DFT results

Compound	System	Functional	Remark	Result
reaction Rh(PF3)* → Rh* + PF3* on Si-terminated MnP-type RhSi(011) (axes b < a < c)	-	harmonic transition-state theory on r²SCAN+rVV10//rev-vdW-DF2	the same calculation in rev-vdW-DF2 missed its lab check on barriers	log10(k$_{f}$/s⁻¹) at 200 °C -4.4; log10(k$_{f}$/s⁻¹) at 300 °C -1.4; log10(k$_{f}$/s⁻¹) at 400 °C 0.6; log10 of the reverse rate constant in s⁻¹ at 300 °C, per site at unit coverages 5.3
α-cristobalite SiO$_{2}$(101) surface with a single-silanol density of 4.9 nm⁻²	reaction O-Hf(MeCp)2(OMe)* + O3 → O-Hf(MeCp)(OMe)(MeCpO3)* (oxidant's insertion; following O-H* + Hf(MeCp)2Me(OMe) → O-Hf(MeCp)2(OMe)* + CH4; the grafted Hf is bonded to one O of the surface), 1.63 nm² cell	HSE06-D3(BJ)//r²SCAN+rVV10	not checked against measurements; one determinant describes ozone poorly	energy barrier measured from an intermediate 0.09 eV; saddle-point energy relative to the separated reactants -0.17 eV; backward reaction barrier 0.87 eV; overall energy barrier (largest rise from any state to a later one) 0.09 eV
the Σ3 (110) twist grain boundary in bcc Ta	-	RPBE	not checked against measurements	separation energy 4.20 J m-2
La-substituted wurtzite AlN (8.33% of all cation sites) with neighboring c-plane cation layers filled one by one	stress-free, Al44La4N48 cell	r2SCAN	-	static dielectric constant perpendicular to c at fixed strain 9.68; ε$_{33}$^S (static) 10.99
clean Ir(111) surface	C atom (in CH; bonded to H, and to 3 Ir of the surface) of reacted CH2 (split into CH (on Ir) and H (on Ir)), coverage 0.98 per nm²	r²SCAN ΔSCF on r²SCAN+rVV10 geometries	other products may be lower	E$_{B}$(C 1s) (E$_{F}$ = 0, calibrated to one experimental line) 283.69 eV
cubic diamond (carbon)	Ce at a substitutional site, neutral, 1e20 defects/cm³, 300 K, relaxation-time approximation	HSE06 (partly with r²SCAN force constants) + T-matrix and Boltzmann transport	the same calculation in r2SCAN missed its lab check; from a small supercell, whose images affect the defect strongly	frequency below which phonons contribute 50% of κ$_{L}$ 12 THz; phonon mean-free-path threshold below which 50% of heat conduction occurs 140 nm
the reactant complex of the gas-phase oxidative addition PtCl2(CO) + SiH2Cl2 → Pt(SiH2Cl)Cl3(CO)	singlet	ωB97M-V//ωB97X-D3(BJ)	not checked against measurements	298 K enthalpy referenced to the isolated reactants -90.8 kJ/mol
pristine Cu$_{2}$O(111)	ordered monolayer of the carboxylic acid C19H38O2 (R-COOH → RCOO* + H*, R = octadecyl, H* on a surface anion), 3.23 molecules per nm², 1 per cell	r²SCAN+rVV10 on rev-vdW-DF2 geometries	not checked against measurements; a non-stoichiometric surface may be more stable; protons moved, so the layer isn't quite the equation's product; includes a rearrangement of the surface	per-molecule reaction energy ΔE$_{r}$ (from the uncoated surface and gaseous reactant, ΔE$_{r}$ < 0 favorable) -2.92 eV
amorphous In-Ga-Zn oxide (In:Ga:Zn = 1:3:6)	Zn atom (bonded to 5 O; 2.75 Å from the defect) at interstitial H (charge -1; as a hydroxyl; nearest metals Ga at 2.4 Å, Zn at 2.5 Å, Zn at 2.6 Å, Zn at 2.7 Å and Ga at 2.9 Å)	r2SCAN	not checked against measurements; a learned potential made the glass; metals trap two of the electrons, and in HSE06 such forms are almost never as stable as charge +1; includes a lasting rearrangement of the glass; without the cell's charged background, about 0.2 eV higher per unit of positive charge; with the core hole its sign may differ	initial-state Zn 1s core-level shift (CLS) from the mean Zn binding energy in the defect-free film 0.48 eV; Zn 1s BE shift (initial state only, same atom, defective minus pristine) 0.28 eV
hydroxylated monoclinic ZrO2(-111), with 4.5 bridging OH per nm²	surface Zr atom (bonded to 6 O, and to O of the adsorbate; 1.6 Å below the adsorbate-free surface's top heavy atom) beside the adsorbed product of the step O-Hf(C5H5)(NMe2)2* + H2O → O-Hf(C5H5)(NMe2)(OH)* + HNMe2 (earlier: HfCp(NMe2)3 binds at O-H and loses NMe2 as HNMe2), coverage 0.75 per nm²	r²SCAN+rVV10	the product may have lower forms	Zr-O bond length (min) 2.04 angstrom; longest Zr-O bond distance 2.28 angstrom; Zr–O bond length to the adsorbate 2.28 angstrom
gaseous V(NMe2)3⁻	quartet, anion of: tris(dimethylamido)vanadium	ωB97X-D3(BJ)	-	Hirshfeld charge on V 0.24 e; Hirshfeld charge q(NMe2) of each dimethylamido ligand -0.41 e; spin population (Hirshfeld) of the vanadium atom 2.74; spin population per NMe2 group (Hirshfeld) 0.09
individual Re atom on free-standing graphene with a pore-6 defect (six atoms of one ring removed), its 6 edge atoms each decorated with a single H	-	rev-vdW-DF2 on r²SCAN+rVV10 geometries	not checked against measurements; a trap on the path costs more to leave; assumes that the spin changes freely	penetration barrier through the sheet from the landing site 0.33 eV
a-MoO$_{3}$ with 4.1 OH/nm² (Mo native oxide model)	reaction HfCpCl3 → Hf(C5H5)Cl2* + Cl* (HfCpCl3 = trichloro(cyclopentadienyl)hafnium), 1.46 nm² cell, gas at 10 Pa	transition-state theory on r²SCAN+rVV10	this method missed its lab check on sticking probabilities; from a constrained structure, not a true saddle; one patch of a glass that a learned potential made; the product can fall back, so it assumes a further step that takes 1 s; with estimated vibrations	log10 of the site-normalized net reaction rate in s⁻¹ at 150 °C, with competing channels neglected -3.2; log10 of the site-normalized net reaction rate in s⁻¹ at 250 °C, with competing channels neglected -5.4; log10 of the site-normalized net reaction rate in s⁻¹ at 350 °C, with competing channels neglected -7.0; log10 of the site-normalized net reaction rate in s⁻¹ at 450 °C, with competing channels neglected -8.1
pristine monoclinic HfO$_{2}$(001)	surface O atom (bonded to 2 Hf, and to Al of the adsorbate; 0.1 Å above the adsorbate-free surface's top heavy atom; O-Hf 2.02 to 2.22 Å, O-adsorbate Al 1.81 Å) beside reacted AlMe3 (split into C2H6Al (on Hf and O) and CH3 (on Hf)), coverage 0.95 per nm²	r²SCAN ΔSCF on r²SCAN+rVV10 geometries	its lab check passed, but had no case like this; the surface is metastable, as it has a lower form; other products may be lower	O 1s core-electron binding energy (CEBE) from the adsorbate-free substrate's vacuum level on a scale anchored to one measured line 536.03 eV; oxygen 1s core-electron binding energy shift (ΔCEBE) from the same level in the substrate -0.02 eV; initial-state component of the O 1s binding energy shift with respect to the substrate line -0.33 eV; final-state term of ΔE$_{B}$(O 1s) relative to the substrate peak 0.31 eV
the gas-phase reaction Pt(MeCp)Me3 + H2O → Pt(MeCp)Me2(OH) + CH4	-	ωB97M-V//PBE0-D3(BJ)	not checked against measurements	reaction enthalpy at 298 K 31.1 kJ/mol; ΔG (298 K, 1 bar) 35 kJ/mol; ΔG (500 K, 1 bar) 37 kJ/mol; ΔG (700 K, 1 bar) 38 kJ/mol
short-circuited SrRuO$_{3}$/BaTiO$_{3}$/SrRuO$_{3}$ (001) capacitor with a tetragonal P4mm film and RuO$_{2}$-terminated electrodes	17 cation planes thick, ending in BaO, cubic perovskite SrRuO3 strained to fit the film, abrupt single-domain model, with Sr in place of all the outermost cations at its top interface, polarized toward the top interface, at the interface that the polarization points toward	r²SCAN+rVV10	not checked against measurements	areal density of Sr(film)–Ru(electrode) contacts 25.4 per nm²; length of the shortest contact between strontium in the film and ruthenium in the electrode 3.40 angstrom; mean interfacial bond length between film Sr and electrode Ru 3.40 angstrom; area-normalized count of contacts between Sr in the film and Sr in the electrode 6.4 per nm²; shortest contact length between film Sr and electrode Sr atoms 3.88 angstrom; mean interatomic distance for film–electrode Sr···Sr contacts 3.88 angstrom